Simulation summary

H₃La₄N₃ (space group #10) | DFT (PBEsol) (remark: doubtful) | reciprocal of the direction-averaged inverse hole effective mass: 1.230 m_0
bcc Tl | r2SCAN+D3(BJ) | bulk modulus B_0: 35 GPa [experiment: Tl (P63/mmc): bulk modulus 35.9 GPa (298 K, isothermal)]